Computed values

Compound  System  Theory  Remark  Result
clean (110) facet of W  reaction MoOCl4 → MoOCl3* + Cl* at a full inhibitor layer of butanethiol (bound by BuSH → C4H9S* + ½ H2; 6.1 per nm²), less one molecule per cell,, A = 1.48 nm², P = 10 Pa  transition-state theory on rev-vdW-DF2//r2SCAN+rVV10  not checked against measurements; from a constrained structure, not a true saddle; other bonds change too; the inhibitors move aside, over an unknown barrier; the product can fall back, so it assumes a further step that takes 1 s; the reference layer relaxed to a lower form; with estimated vibrations  common logarithm of the net per-site reaction rate in s⁻¹ at 250 °C, competition from other reactions ignored 4.1; common logarithm of the net per-site reaction rate in s⁻¹ at 400 °C, competition from other reactions ignored 3.6; common logarithm of the net per-site reaction rate in s⁻¹ at 550 °C, competition from other reactions ignored 3.0
aminated monoclinic HfO2(001), with 3.8 bridging NH2 and 3.8 bridging OH per nm²  MoO2Cl2 adsorbed, 1.06 nm² cell  r2SCAN+rVV10  the slab has a lower form  closest approach of the molecule's Mo to any surface O atom 1.98 Å; closest approach of the molecule's Cl to any surface Hf atom 2.71 Å; closest approach of the molecule's Cl to any surface H atom 2.44 Å; max. Δd/d<sub>0</sub> of the molecule's Mo-Cl bonds on adsorption 17 %; net Bader charge of the adsorbed molecule -0.25 e
dried non-crystalline SiO<sub>2</sub> featuring exposed, strained Si sites and free OH groups at an areal density of 1.4 nm⁻²  tricarbonyl(trimethylenemethane)ruthenium adsorbed on a full inhibitor layer of butanethiol (bound by BuSH → C4H9S* + H*; 0.7 per nm²), 1.45 nm² supercell  transition-state theory on r2SCAN+rVV10  not checked against measurements; one patch of a glass that a learned potential made; the slab has a lower form; with estimated vibrations  Arrhenius parameter E<sub>a</sub> of molecular desorption at 250 °C 0.65 eV; lg(A/s⁻¹) for desorption of the undissociated molecule, T = 250 °C 17.6; log10 of the rate constant for non-dissociative desorption in s⁻¹ at 150 °C 9.8; log10 of the rate constant for non-dissociative desorption in s⁻¹ at 250 °C 11.3; log10 of the rate constant for non-dissociative desorption in s⁻¹ at 350 °C 12.3
clean (111) facet of Cu  reaction [C5H4N]* + Ru(tmm)(CO)3 → [C5H4N]Ru(tmm)(CO)2* + CO (Ru(tmm)(CO)3 = tricarbonyl(trimethylenemethane)ruthenium) at a full inhibitor layer of pyridine (bound by pyridine → C5H4N* + ½ H2; 4.7 per nm²), A = 1.48 nm², P = 10 Pa  transition-state theory on rev-vdW-DF2//r2SCAN+rVV10  not checked against measurements; from a constrained structure, not a true saddle; the final products' energy is unknown; with estimated vibrations  common logarithm of the net per-site reaction rate in s⁻¹ at 150 °C, competition from other reactions ignored -35.2; common logarithm of the net per-site reaction rate in s⁻¹ at 250 °C, competition from other reactions ignored -28.7; common logarithm of the net per-site reaction rate in s⁻¹ at 350 °C, competition from other reactions ignored -24.2